{"compound": "Mo(100) slab with a single Mg-for-Mo substitution at 3.0 Å depth", "method": "rev-vdW-DF2", "remark": "this method missed its lab check on pure metals", "substitutional energy of Mg at the Mo site (μ_Mg and μ_Mo from the pure solids) [eV]": 0.67}
{"compound": "N in place of one W atom 4.4 Å below the W(110) surface", "system": "N relaxes off the site", "method": "BEEF-vdW on rescaled rev-vdW-DF2 geometries", "remark": "the same calculation in rev-vdW-DF2 missed its lab check on pure metals", "E_subst for N replacing W, with μ(N) = E(NH3, gas) − (3/2)E(H2, gas) and μ(W) = E(solid W) per atom [eV]": 3.22}